Simulation summary

baddeleyite-type HfO2, (Nb_{Hf}–Ca_{Hf}) defect complex, charge -2, spin 1/2, about C1 symmetry, nucleus: Hf with 7 O at 2.06 to 2.26 Å, 3.44 Å from the atom with the most spin
functional: hybrid DFT (HSE06)
remark: hardly checked against measurements for such a metal; the isotropic part lacks core polarization
Hf-177 isotropic HFCC: 7.92 MHz
dipolar ¹⁷⁷Hf hyperfine coupling constant T (A∥ = a_iso + 2T): -0.17 MHz